Simulation summary

With PBE+U, we obtain for orthorhombic Li2CrSiO5 in Pmn21 a volume of 10.2 Å³/atom.